First-principles data

At the DFT (r2SCAN) level, Cd2SnGeP4 in I-4, tetragonal shows a shear modulus of 35 GPa and a Young's modulus of 89 GPa. According to DFT (r2SCAN), KTa36W4Te10 in I4/m (no spin) has a shear modulus of 25.3 GPa and a Young's modulus of 63.2 GPa. According to r2SCAN+rVV10, NaMgAlIrO6 in C2, monoclinic has a shear modulus of 41.3 GPa and a Young's modulus of 103 GPa. At the DFT (r2SCAN) level, ScIrO4 in I41md, tetragonal shows a shear modulus of 80 GPa and a Young's modulus of 214 GPa.